Simulation summary

## orthorhombic HfTiO4 in Pmma, palladium on the titanium site, 25% Pd
GGA-PBEsol results
lattice constant a: 3.902 Å
lattice constant b: 3.897 Å
lattice constant c: 9.968 Å
mean distance from the doped site to its 6 nearest neighbours: 1.999 Å
change in volume per atom: 0.574 %

## rhombohedral MnSnCl6 in R3
GGA-PBE results
mean electron mass: 1.21 m_e